| Compound | Space group | Method | Remark | Energy of mixing from ScAu and ScCu in the Pm-3m structure [meV/atom] |
|---|---|---|---|---|
| Sc2CuAu | P4/mmm | GGA-PBEsol | doubtful: the cell and its end members may not have kept one structure | 2.343 |